First-principles data

We ran rev-vdW-DF2 on a two-dimensional crystal of GeSeSnTe (No. 26) (N = 2 layers) and found that its mean distance to the nearest neighbour is 2.718 Å, its height between the outermost atoms is 8.616 Å and its mean spacing of the layers is 5.700 Å.
When the (100) surface of YRu2P2 (I4/mmm) (10.0 Å film) is calculated with PBEsol, the mean distance to the nearest neighbour is 2.431 Å, the distance between the film's outermost nuclei is 8.214 Å and the shortest distance between two atoms is 2.251 Å.
When the Hf$_2$N$_3$Nb (001) surface (No. 71) (14.2 Å thick layer) is calculated with PBEsol, the mean distance to the nearest neighbour is 2.191 Å, the distance between the film's outermost nuclei is 12.57 Å and the shortest distance between two atoms is 2.142 Å.
We ran PBE on the As$_2$O$_6$Pb (11$\bar{2}$0) surface (No. 162) (5.0 Å thick layer) and found that its mean distance to the nearest neighbour is 1.829 Å, its distance between the film's outermost nuclei is 3.975 Å and its shortest distance between two atoms is 1.689 Å.